Relaxed structures from a DFT study of these cases:
- a bilayer of WSSe (S-W-Se from the bottom) on WSSe (Se-W-S from the bottom) in AbA BcB stacking; at -4% biaxial strain, sites lettered from the bottom, anions in capitals
- a bilayer of WSSe (S-W-Se from the bottom) on WSSe (Se-W-S from the bottom) midway between AbA BcB and AbA CaC stacking; at -4% biaxial strain, sites lettered from the bottom, anions in capitals
- a bilayer of WSSe (S-W-Se from the bottom) on WSSe (Se-W-S from the bottom) in AbA AbA stacking; at -4% biaxial strain, sites lettered from the bottom, anions in capitals
- a bilayer of WSSe (S-W-Se from the bottom) on WSSe (Se-W-S from the bottom) sliding from AbA BcB to AbA CaC stacking; at -4% biaxial strain, sites lettered from the bottom, anions in capitals
- a bilayer of WSSe (S-W-Se from the bottom) on WSSe (Se-W-S from the bottom) with its upper layer shifted 1/6 of the cell's long diagonal from AbA AbA stacking; at -4% biaxial strain, sites lettered from the bottom, anions in capitals
- a bilayer of WSSe (S-W-Se from the bottom) on WSSe (Se-W-S from the bottom) with its upper layer shifted 5/12 of the cell's long diagonal from AbA AbA stacking; at -4% biaxial strain, sites lettered from the bottom, anions in capitals

They can include metastable forms, forms that only their symmetry keeps from distorting, and reference structures, such as a clean host or a free molecule. Many lattices were held, and may come from another functional.

A free-standing sheet (2 S, 2 Se and 2 W atoms), relaxed in r2SCAN+rVV10:
6
Lattice="2.6909 -1.5536 0 2.6909 1.5536 0 0 0 24" pbc="T T F"
Se 0 0 6.818
W 1.794 0 8.568
S 0 0 10.147
S 0 0 13.853
W 1.794 0 15.432
Se 0 0 17.182

A free-standing sheet (2 S, 2 Se and 2 W atoms), relaxed in r2SCAN+rVV10 with the layers' lateral shift held:
6
Lattice="2.6909 -1.5536 0 2.6909 1.5536 0 0 0 24" pbc="T T F"
Se 0.002 0 6.938
W 1.794 0 8.688
S 5.379 0 10.267
S 0.899 0 13.733
W 2.691 0 15.312
Se 0.895 0 17.062

A free-standing sheet (2 S, 2 Se and 2 W atoms), relaxed in r2SCAN+rVV10:
6
Lattice="2.6909 -1.5536 0 2.6909 1.5536 0 0 0 24" pbc="T T F"
Se 0 0 7.097
W 1.794 0 8.847
S 0 0 10.426
S 1.794 0 13.574
W 3.588 0 15.153
Se 1.794 0 16.903

A free-standing sheet (2 S, 2 Se and 2 W atoms), relaxed in r2SCAN+rVV10 with the layers' lateral shift held:
6
Lattice="2.6909 -1.5536 0 2.6909 1.5536 0 0 0 24" pbc="T T F"
Se 5.381 0 7.067
W 1.794 0 8.817
S 0.001 0 10.397
S 2.241 0 13.604
W 4.037 0 15.183
Se 2.243 0 16.933

A free-standing sheet (2 S, 2 Se and 2 W atoms), relaxed in r2SCAN+rVV10 with the layers' lateral shift held:
6
Lattice="2.6909 -1.5536 0 2.6909 1.5536 0 0 0 24" pbc="T T F"
Se 0 0 7.046
W 1.794 0 8.796
S 0 0 10.375
S 2.691 0 13.625
W 4.485 0 15.204
Se 2.691 0 16.954

A free-standing sheet (2 S, 2 Se and 2 W atoms), relaxed in rev-vdW-DF2:
6
Lattice="2.6883 -1.5521 0 2.6883 1.5521 0 0 0 24" pbc="T T F"
Se 0 0 6.818
W 1.792 0 8.588
S 0 0 10.183
S 0 0 13.817
W 1.792 0 15.412
Se 0 0 17.182

A free-standing sheet (2 S, 2 Se and 2 W atoms), relaxed in rev-vdW-DF2 with the layers' lateral shift held:
6
Lattice="2.6883 -1.5521 0 2.6883 1.5521 0 0 0 24" pbc="T T F"
Se 0.003 0 6.931
W 1.792 0 8.702
S 5.374 0 10.297
S 0.899 0 13.703
W 2.688 0 15.298
Se 0.894 0 17.069

A free-standing sheet (2 S, 2 Se and 2 W atoms), relaxed in rev-vdW-DF2:
6
Lattice="2.6883 -1.5521 0 2.6883 1.5521 0 0 0 24" pbc="T T F"
Se 0 0 7.1
W 1.792 0 8.871
S 0 0 10.466
S 1.792 0 13.534
W 3.584 0 15.129
Se 1.792 0 16.9

A free-standing sheet (2 S, 2 Se and 2 W atoms), relaxed in rev-vdW-DF2 with the layers' lateral shift held:
6
Lattice="2.6883 -1.5521 0 2.6883 1.5521 0 0 0 24" pbc="T T F"
Se 5.375 0 7.071
W 1.792 0 8.842
S 0.002 0 10.437
S 2.239 0 13.563
W 4.033 0 15.158
Se 2.241 0 16.929

A free-standing sheet (2 S, 2 Se and 2 W atoms), relaxed in rev-vdW-DF2 with the layers' lateral shift held:
6
Lattice="2.6883 -1.5521 0 2.6883 1.5521 0 0 0 24" pbc="T T F"
Se 0 0 7.048
W 1.792 0 8.819
S 0 0 10.414
S 2.689 0 13.586
W 4.481 0 15.181
Se 2.688 0 16.952

A free-standing sheet (2 S, 2 Se and 2 W atoms), relaxed in optB86b-vdW:
6
Lattice="2.6866 -1.5511 0 2.6866 1.5511 0 0 0 24" pbc="T T F"
Se 0 0 6.813
W 1.791 0 8.585
S 0 0 10.18
S 0 0 13.82
W 1.791 0 15.415
Se 0 0 17.187

A free-standing sheet (2 S, 2 Se and 2 W atoms), relaxed in optB86b-vdW with the layers' lateral shift held:
6
Lattice="2.6866 -1.5511 0 2.6866 1.5511 0 0 0 24" pbc="T T F"
Se 0.002 0 6.922
W 1.791 0 8.694
S 5.371 0 10.29
S 0.898 0 13.71
W 2.686 0 15.306
Se 0.893 0 17.078

A free-standing sheet (2 S, 2 Se and 2 W atoms), relaxed in optB86b-vdW:
6
Lattice="2.6866 -1.5511 0 2.6866 1.5511 0 0 0 24" pbc="T T F"
Se 0 0 7.092
W 1.791 0 8.863
S 0 0 10.459
S 1.791 0 13.541
W 3.582 0 15.136
Se 1.791 0 16.908

A free-standing sheet (2 S, 2 Se and 2 W atoms), relaxed in optB86b-vdW with the layers' lateral shift held:
6
Lattice="2.6866 -1.5511 0 2.6866 1.5511 0 0 0 24" pbc="T T F"
Se 5.372 0 7.06
W 1.791 0 8.831
S 0.001 0 10.427
S 2.238 0 13.573
W 4.03 0 15.169
Se 2.24 0 16.94

A free-standing sheet (2 S, 2 Se and 2 W atoms), relaxed in optB86b-vdW with the layers' lateral shift held:
6
Lattice="2.6866 -1.5511 0 2.6866 1.5511 0 0 0 24" pbc="T T F"
Se 0 0 7.036
W 1.791 0 8.807
S 0 0 10.403
S 2.687 0 13.597
W 4.478 0 15.193
Se 2.686 0 16.964

A free-standing sheet (2 S, 2 Se and 2 W atoms), relaxed in LDA:
6
Lattice="2.6529 -1.5316 0 2.6529 1.5316 0 0 0 24" pbc="T T F"
Se 0 0 6.828
W 1.769 0 8.585
S 0 0 10.167
S 0 0 13.833
W 1.769 0 15.415
Se 0 0 17.172

A free-standing sheet (2 S, 2 Se and 2 W atoms), relaxed in LDA with the layers' lateral shift held:
6
Lattice="2.6529 -1.5316 0 2.6529 1.5316 0 0 0 24" pbc="T T F"
Se 0.002 0 6.964
W 1.769 0 8.72
S 5.304 0 10.303
S 0.886 0 13.697
W 2.653 0 15.279
Se 0.883 0 17.036

A free-standing sheet (2 S, 2 Se and 2 W atoms), relaxed in LDA:
6
Lattice="2.6529 -1.5316 0 2.6529 1.5316 0 0 0 24" pbc="T T F"
Se 0 0 7.182
W 1.769 0 8.938
S 0 0 10.521
S 1.769 0 13.479
W 3.537 0 15.061
Se 1.769 0 16.818

A free-standing sheet (2 S, 2 Se and 2 W atoms), relaxed in LDA with the layers' lateral shift held:
6
Lattice="2.6529 -1.5316 0 2.6529 1.5316 0 0 0 24" pbc="T T F"
Se 5.304 0 7.143
W 1.769 0 8.9
S 0.002 0 10.483
S 2.21 0 13.518
W 3.979 0 15.1
Se 2.211 0 16.857

A free-standing sheet (2 S, 2 Se and 2 W atoms), relaxed in LDA with the layers' lateral shift held:
6
Lattice="2.6529 -1.5316 0 2.6529 1.5316 0 0 0 24" pbc="T T F"
Se 5.305 0 7.11
W 1.769 0 8.867
S 0.001 0 10.45
S 2.653 0 13.55
W 4.421 0 15.133
Se 2.652 0 16.89

A free-standing sheet (2 S, 2 Se and 2 W atoms), relaxed in r2SCAN+rVV10 with the layers' lateral shift held:
6
Lattice="2.6909 -1.5536 0 2.6909 1.5536 0 0 0 24" pbc="T T F"
Se 2.691 1.551 6.999
W 1.794 0 8.75
S 2.691 -1.551 10.329
S 2.691 0.386 13.671
W 4.485 0.389 15.25
Se 2.691 0.391 17.001
